We ran r²SCAN with a full core hole on an O atom (neighbours Ga at 1.88 Å (which has 4 O), Ga at 1.97 Å (5 O), In at 2.24 Å (5 O), In at 2.55 Å (6 O)) in a-InGaZnO$_{4}$ (cooling rate 270 K/ps) (melt-quench model no. 3, without defects, 1 eV smearing, energy calibration from the experimental ZnO peak position) (remark: such values missed their lab check; a learned potential made the glass) and found that its rising-edge energy at 0.25 Mb in the O K-edge absorption spectrum is 532.37 eV, its O K-edge XAS centroid (528–548 eV) is 538.41 eV, its O K-edge XAS peak position (1st of 3 peaks) is 535.4 eV, its hν at the 2nd of 3 O K-edge absorption maxima is 538.6 eV and its O K-edge absorption peak energy (3rd of 3 peaks) is 544.2 eV.